At the r²SCAN level, antifluorite lithium sulfide [Fm3̄m, No. 225] shows a magnetic moment per atom of 0.00 μB per atom. At the r²SCAN+rVV10 level, Al1 Ba1 Cd1 Cu1 Se4 [I4̄, No. 82] shows a magnetic moment per atom of 0.00 μB per atom.